DFT results

With DFT-r2SCAN, we obtain for orthorhombic Y3Au2Ga3 (Cmcm, orthorhombic) (remark: metallic, and in good metals electrons carry most of the heat) a ratio of bulk to shear moduli (K/G) of 1.79, a longitudinal wave velocity of 4.35 km s⁻¹, a S-wave velocity VS of 2.46 km s⁻¹, an average sound velocity of 2.74 km s⁻¹, a Debye temperature of 294 K and a minimum lattice thermal conductivity of 0.67 W/m·K. With r2SCAN+rVV10, we obtain for orthorhombic Ba4Nd2Cd3Se10 (Cmc21, orthorhombic) an electron effective mass for density of states calculations of 0.56 m0, a conduction-band effective DOS at 300 K of 1e+19 per cm³, an energy separation between the two lowest conduction bands of 0.00 eV, an effective mass of holes of 1.0 m0, a hole DOS effective mass of 1.5 m0 and an effective density of states in the valence band at 300 K of 4.5e+19 per cm³. With DFT-r2SCAN, we obtain for BaZnAsH (P3m1) a heat of formation of -0.87 eV/atom. Calculations on Cu4Au2Al (I4/mmm) with DFT-r2SCAN yield a heat of formation of -0.10 eV/atom. With DFT-HSE06, we obtain for RbKIn2O2 (Cm) a calculated Eg (direct) of 1.68 eV and a calculated electronic band gap Eg with SOC included of 1.03 eV. Calculations on trigonal Cs3LaBi2O6 (P-3m1, trigonal) with r2SCAN+rVV10 yield a me* of 1.80 m0. Calculations on triclinic AgC4NH3I (P-1, triclinic) with r2SCAN+rVV10 yield a me* of 4.50 m0. Calculations on tetragonal ScV2Ru3 (P4/mmm, tetragonal) with DFT-r2SCAN yield a reflectance (λ = 450 nm) of 65 %, a reflectance (λ = 550 nm) of 66 %, a reflectance (λ = 633 nm) of 62 % and a reflectance (λ = 650 nm) of 62 %. With r2SCAN+rVV10, we obtain for monoclinic CoPd2Te6 (C2/m, monoclinic) a Fermi-level DOS projected onto Co 3d orbitals (per eV per Co atom) of 0.41, a Fermi-level DOS projected onto Pd 4d orbitals (per eV per Pd atom) of 0.19, a Fermi-level DOS projected onto Te 5s orbitals (per eV per Te atom) of 0.021 and a Fermi-level DOS projected onto Te 5p orbitals (per eV per Te atom) of 0.33. Calculations on monoclinic C10H8Cl2Cu2N2 (P21/c, monoclinic) with r2SCAN+rVV10 yield a single-crystal elastic constant C46 of -0.3 GPa. Calculations on Ag2SnTe2Se (Cmc21) with r2SCAN+rVV10 yield a mean energy of the filled tellurium 5s states measured from the valence band edge of -11.23 eV, a n(Te 5p) per atom summed over filled states of 4.6, a mean energy of the filled tellurium 5p states measured from the valence band edge of -2.56 eV, a n(Se 4p) per atom summed over filled states of 4.6 and a mean energy of the filled selenium 4p states measured from the valence band edge of -3.60 eV. With DFT-r2SCAN, we obtain for tetragonal Hf4NiCu (P4/mmm, tetragonal) a maximum ρλ over the transport axes of 30.4 ×10⁻¹⁶ Ω m². With r2SCAN+U, we obtain for rhombohedral TlIn2PuI6 (R3, rhombohedral) a site-resolved magnetic moment (Pu) of 4.94 Bohr magnetons. Calculations on rhombohedral PdCrF6 (R-3, rhombohedral) with r2SCAN+U yield a spacing between the uppermost valence band and the next one of like spin of 0.14 eV. With r2SCAN+rVV10, we obtain for orthorhombic RbGeCl5 (Imm2, orthorhombic) a shortest Ge–Cl bond length of 2.17 Å and a shortest Rb–Cl bond length of 3.28 Å. With r2SCAN+rVV10, we obtain for monoclinic K2CdZn2Te4 (C2/m, monoclinic) an average K Bader charge of 0.81 e, an average Cd Bader charge of 0.71 e, an average Zn Bader charge of 0.59 e and an average Te Bader charge of -0.88 e. With DFT-r2SCAN, we obtain for hexagonal Hf6PdGa2 (P-62m, hexagonal) an average interband contribution to Im(ε) in the 800–2500 nm range of 26. With r2SCAN+rVV10, we obtain for tetragonal Cs3Pb2I5Cl2 (I4/mmm, tetragonal) an electric field gradient Vzz at Pb of -3.63 ×10²¹ V/m², an asymmetry parameter η of the Pb EFG tensor of 0.00, an electric field gradient Vzz at Cl of 6.32 ×10²¹ V/m², an asymmetry parameter η of the Cl EFG tensor of 0.00, a magnitude of CQ(Cl) of 12.5 MHz and a maximum chlorine nuclear quadrupole resonance (NQR) frequency of 6.25 MHz. Calculations on Ti2AlN (R3m) with DFT-r2SCAN yield a density of states at the Fermi energy of 0.43 per eV per atom. With DFT-r2SCAN, we obtain for tetragonal ScV2 (I4/mmm, tetragonal) a n(Sc 3d) per atom summed over filled states of 1.9, an occupied Sc 3d band center relative to the Fermi level of -1.31 eV, a n(V 3d) per atom summed over filled states of 4.0 and an occupied V 3d band center relative to the Fermi level of -1.16 eV. Calculations on the 119Sn Mössbauer spectrum of orthorhombic Ca7Sn2GeN2 (Cmmm, orthorhombic) with DFT-r2SCAN yield a δ(Sn) relative to CaSnO3 or SnO2 of 2.01 mm/s, a Sn quadrupole splitting of 2.26 mm/s, an electric field gradient Vzz at Sn of -26.7 ×10²¹ V/m² and an asymmetry parameter η of the Sn EFG tensor of 0.37. Calculations on rhombohedral Pt2CuSn4 (R-3m, rhombohedral) with DFT-r2SCAN yield a n(Pt 5d) per atom summed over filled states of 9.0, an occupied Pt 5d band center relative to the Fermi level of -4.00 eV, a n(Cu 3d) per atom summed over filled states of 9.7, an occupied Cu 3d band center relative to the Fermi level of -3.25 eV, a n(Sn 5s) per atom summed over filled states of 1.5 and an occupied Sn 5s band center relative to the Fermi level of -7.51 eV. With r2SCAN+rVV10, we obtain for triclinic C36H26Cd2Cl4N8 (P-1, triclinic) a heat of formation of -0.09 eV/atom. Calculations on monoclinic HfZr2Ni3PdAs4 (Pm, monoclinic) with DFT-r2SCAN yield a single-crystal elastic constant C44 of 73.5 GPa, a single-crystal elastic constant C55 of 57.6 GPa, a single-crystal elastic constant C66 of 75.1 GPa, a single-crystal elastic constant C15 of 3.2 GPa, a single-crystal elastic constant C25 of -1.7 GPa and a single-crystal elastic constant C35 of -16.6 GPa.